Calculated properties

third activated complex of the reaction in which an aqueous HF2⁻ ion breaks the aluminum–oxygen bond of the Al2O3 model compound AlCl2(H2O)-OAl(OH)2(H2O), 3 further explicit waters, etchant at 1 mol/L, a path on which the metal first binds the new group; at this point: Al-O breaks
functional: ωB97M-V/SMD//B3LYP-D4
Al-O Wiberg bond order (bond to the leaving group): 0.09
intrinsic atomic orbital charge on the central Al: 1.26 e
intrinsic atomic orbital charge on the leaving O: -0.91 e